{"formula": "sapphire (aluminum(III) oxide)", "case": "Al-site Y next to Al-site Si (Y_{Al}–Si_{Al}), most stable geometry for each charge state", "xc": "DD-r2SCAN", "remark": "not checked against measurements", "lowest principal elastic dipole moment at charge +1 and EF = Ev (positive sign: defect expands the lattice) [eV]": 14.0, "second-largest principal value of the elastic dipole tensor Pij at q = +1 with the Fermi level at the valence band edge (positive sign for expansion) [eV]": 17.9, "largest principal elastic dipole component, q = +1, Fermi level referenced to and set at the VBM (positive sign for lattice dilation) [eV]": 17.9}
{"formula": "ordered Hf0.5Zr0.5O2", "sg": "Pc", "case": "Zr-site Y next to Hf-site Sc (Y_{Zr}–Sc_{Hf}), ordered alloy, ground-state structure in each charge state", "xc": "r2SCAN", "remark": "the pair may not be bound; not checked against measurements", "lowest principal elastic dipole moment at charge -2 and EF = Ev (positive sign: defect expands the lattice) [eV]": 5.1, "second-largest principal value of the elastic dipole tensor Pij at q = -2 with the Fermi level at the valence band edge (positive sign for expansion) [eV]": 12.2, "largest principal elastic dipole component, q = -2, Fermi level referenced to and set at the VBM (positive sign for lattice dilation) [eV]": 15.4}
{"formula": "alpha-quartz SiO2", "sg": "P3221", "case": "Ge on Si's site next to Mg on Si's site, in its lowest form at each charge", "xc": "HSE06", "remark": "not checked against measurements", "lowest principal elastic dipole moment at charge -2 and EF = Ev (positive sign: defect expands the lattice) [eV]": 0.4, "second-largest principal value of the elastic dipole tensor Pij at q = -2 with the Fermi level at the valence band edge (positive sign for expansion) [eV]": 2.3, "largest principal elastic dipole component, q = -2, Fermi level referenced to and set at the VBM (positive sign for lattice dilation) [eV]": 7.4}
{"formula": "hexagonal gallium mononitride", "case": "Ga-site Si next to Ga-site Li (Si_{Ga}–Li_{Ga}), most stable geometry for each charge state", "xc": "DD-r2SCAN", "remark": "not checked against measurements", "lowest eigenvalue of the elastic dipole tensor in charge state 0 (positive for lattice expansion) [eV]": -6.2, "second-largest principal component of the elastic dipole tensor for charge state 0 (positive if the defect expands the lattice) [eV]": -3.0, "P1 in the 0 charge state (elastic dipole principal values ordered P1 ≥ P2 ≥ P3, positive for dilatation of the crystal) [eV]": -2.4}
{"formula": "4H-carborundum", "case": "C-site Cl next to Si-site B (Cl_{C}–B_{Si}), most stable geometry for each charge state", "xc": "DD-r2SCAN", "remark": "not checked against measurements", "lowest principal elastic dipole moment at charge +2 and EF = Ev (positive sign: defect expands the lattice) [eV]": -3.2, "second-largest principal value of the elastic dipole tensor Pij at q = +2 with the Fermi level at the valence band edge (positive sign for expansion) [eV]": 5.8, "largest principal elastic dipole component, q = +2, Fermi level referenced to and set at the VBM (positive sign for lattice dilation) [eV]": 13.1}
{"formula": "monoclinic HfO2", "sg": "P21/c", "case": "Y on Hf's site next to interstitial Cu, in its lowest form at each charge", "xc": "r2SCAN", "remark": "not checked against measurements", "lowest eigenvalue of the elastic dipole tensor in charge state 0 (positive for lattice expansion) [eV]": 8.3, "second-largest principal component of the elastic dipole tensor for charge state 0 (positive if the defect expands the lattice) [eV]": 13.0, "P1 in the 0 charge state (elastic dipole principal values ordered P1 ≥ P2 ≥ P3, positive for dilatation of the crystal) [eV]": 23.0}